Within DFT (LDA), ordered HfVSi0.5Ge0.5 [No. 63] is found to have a mean density of states in a window of roughly ±0.4 eV centred on E_F of 0.601 states/eV per atom.
Within DFT-PBEsol, Al_Zn in Mg4Au2Zn [No. 166] (1 in every 7 substituted) is found to have a mean density of states in a window of roughly ±0.4 eV centred on E_F of 0.292 states/eV per atom.
Within r2SCAN+SOC, Ba5Sn2Bi [No. 140] is found to have a mean density of states in a window of roughly ±0.4 eV centred on E_F of 0.455 states/eV per atom.
Within mBEEF, Ti2CoNi [No. 38] is found to have a mean density of states in a window of roughly ±0.4 eV centred on E_F of 0.756 states/eV per atom.
A neutral Cu vacancy in TlCuF3 [I4/mcm] (30-atom cell) was studied in DFT-HSE06, where its mean density of states in a window of roughly ±0.4 eV centred on E_F equals 0.229 states/eV per atom.
Within DFT-r2SCAN, V_Si^× (site 3 of 4) in Sn2Si4C3Ge3 [No. 6] (calculated in a cell of 24 atoms) is found to have a mean density of states in a window of roughly ±0.4 eV centred on E_F of 0.228 states/eV per atom.
Within OFR2, Ta6SbAs8P3 [Cm] (middle pair) is found to have a mean density of states in a window of roughly ±0.4 eV centred on E_F of 0.150 states/eV per atom.
Within DFT-r2SCAN, Ni_Si in Mn2CoSi [No. 47] (1 in every 8 substituted) (remark: doubtful) is found to have a mean density of states in a window of roughly ±0.4 eV centred on E_F of 0.516 states/eV per atom, a DOS spin polarization near E_F of 54.21 %, a net spin magnetic moment per cell of 19.52 μB and a largest atomic spin magnetic moment of 3.419 μB.
A neutral C-on-B antisite in CaPt2B2C [I4/mmm] (30-atom cell) was studied in DFT-HSE06, where its mean density of states in a window of roughly ±0.4 eV centred on E_F equals 0.137 states/eV per atom.
Within mTASK, Ni_Rh in CsCl-type RhIn [No. 221] (with 6.25% nickel) is found to have a mean density of states in a window of roughly ±0.4 eV centred on E_F of 0.471 states/eV per atom.
As_Si in hexagonal pentavanadium trisilicide (1 in every 12 substituted) was studied in DFT-PBEsol, where its mean density of states in a window of roughly ±0.4 eV centred on E_F equals 0.883 states/eV per atom, its net spin magnetic moment per cell equals 0.000 μB and its largest atomic spin magnetic moment equals 0.000 μB.
Ru2Al3 [No. 139] was studied in LDA (VWN), where its mean density of states in a window of roughly ±0.4 eV centred on E_F equals 0.342 states/eV per atom.
Within PBEsol+SOC, Nb_U in Ba2UCoO6 [No. 225] (1 in every 4 substituted) (remark: doubtful) is found to have a mean density of states in a window of roughly ±0.4 eV centred on E_F of 0.497 states/eV per atom, a net spin magnetic moment per cell of 5.106 μB, a largest atomic spin magnetic moment of 2.418 μB and a maximum absolute site-resolved orbital moment m_orb of 0.289 μB.
ZrPdPtSi2 [No. 119] was studied in DFT (LDA), where its mean density of states in a window of roughly ±0.4 eV centred on E_F equals 0.536 states/eV per atom.
V_S^× (next to 2 Nb and 1 V) in NbWV2S8 [No. 25] (calculated in a cell of 24 atoms) was studied in HSE06+D3(BJ), where its mean density of states in a window of roughly ±0.4 eV centred on E_F equals 0.163 states/eV per atom, its DOS spin polarization near E_F equals -42.72 %, its net spin magnetic moment per cell equals 3.999 μB and its largest atomic spin magnetic moment equals 1.266 μB.
Within DFT-HSE06, Si substituting for Ge (4-fold site) in Sr2Ir4InGe3 [C222] (1 in 9) is found to have a mean density of states in a window of roughly ±0.4 eV centred on E_F of 0.340 states/eV per atom.
Ge_Al in Ca3Al2Si2 [No. 12] (1 in every 10 substituted) was studied in r2SCAN+D3(BJ)-ATM, where its mean density of states in a window of roughly ±0.4 eV centred on E_F equals 0.287 states/eV per atom.
Within optB86b-vdW, HfNbCr4 [No. 216] is found to have a mean density of states in a window of roughly ±0.4 eV centred on E_F of 0.836 states/eV per atom.
Al_Ge (4-fold site) in Ca2Cu4PtGe3 [No. 21] (1 in every 9 substituted) was studied in DFT-HSE06, where its mean density of states in a window of roughly ±0.4 eV centred on E_F equals 0.314 states/eV per atom.
V_N^× in NbMoN2 [No. 187] (calculated in a cell of 36 atoms) was studied in DFT-HSE06, where its mean density of states in a window of roughly ±0.4 eV centred on E_F equals 0.259 states/eV per atom.
Ti_i^× in ScTi3 [No. 194] (calculated in a cell of 24 atoms) was studied in DFT-HSE06, where its mean density of states in a window of roughly ±0.4 eV centred on E_F equals 0.750 states/eV per atom.
Y_Ag in L1₂-ordered Pt3Ag (with 25% yttrium) was studied in optB88-vdW, where its mean density of states in a window of roughly ±0.4 eV centred on E_F equals 0.887 states/eV per atom.
Within r2SCAN+D3(BJ)-ATM, Bi_Nb (site 1 of 2) in Ti3Nb2VN6 [No. 25] (1 in every 8 substituted) is found to have a mean density of states in a window of roughly ±0.4 eV centred on E_F of 0.438 states/eV per atom.
Sc3Ru2Ni [No. 123] was studied in DFT-r2SCAN, where its mean density of states in a window of roughly ±0.4 eV centred on E_F equals 0.504 states/eV per atom, its isotropic shear modulus μ (Hill approximation) equals 63.49 GPa, its Hill Young's modulus E_H equals 165.1 GPa, its elastic stiffness constant C11 equals 259.6 GPa, its elastic stiffness constant C12 equals 79.09 GPa and its elastic stiffness constant C13 equals 78.75 GPa.
Ta2AgAl3 [P63/mmc] was studied in r2SCAN-L, where its mean density of states in a window of roughly ±0.4 eV centred on E_F equals 0.273 states/eV per atom.
Within GFN1-xTB (tight binding), Al_Sn in ordered Sn0.125Si0.875 [No. 11] (1 in every 8 substituted) is found to have a mean density of states in a window of roughly ±0.4 eV centred on E_F of 0.143 states/eV per atom.
Zn_Cu^× in PdCuZn2 [No. 225] (calculated in a cell of 32 atoms) was studied in r2SCAN+rVV10+SOC, where its mean density of states in a window of roughly ±0.4 eV centred on E_F equals 0.282 states/eV per atom.
Within DFT-r2SCAN, V_S^× in Zr2CuS4 [No. 141] (calculated in a cell of 28 atoms) is found to have a mean density of states in a window of roughly ±0.4 eV centred on E_F of 0.435 states/eV per atom.
C_Ge (next to 4 Ge, 2 Mo, 1 Si and 3 W) in WMo2Ge4Si2 [No. 42] (with 8.33% carbon) was studied in DFT-r2SCAN, where its mean density of states in a window of roughly ±0.4 eV centred on E_F equals 0.225 states/eV per atom.
Within DFT-r2SCAN, Fe3H4O2F8 [No. 12] (remark: not the ground state) is found to have a mean density of states in a window of roughly ±0.4 eV centred on E_F of 0.228 states/eV per atom, a DOS spin polarization near E_F of -100 % and a largest atomic spin magnetic moment of 4.056 μB.
Within DFT-PBEsol, Cu_Ni (next to 6 Ni and 6 Pt) in NiPt [No. 26] (1 in every 12 substituted) is found to have a mean density of states in a window of roughly ±0.4 eV centred on E_F of 1.483 states/eV per atom, a DOS spin polarization near E_F of -34.57 %, a net spin magnetic moment per cell of 9.357 μB and a largest atomic spin magnetic moment of 0.663 μB.
Ag8Ga2Sb [C2/m] was studied in DFT (LDA) (remark: doubtful: the k-mesh, or the interpolation on it, may be too coarse), where its mean density of states in a window of roughly ±0.4 eV centred on E_F equals 0.297 states/eV per atom.